DFT results

We ran PBEsol on AcCuSO6 (P312) and found that its net spin moment is 0.22 μB per atom.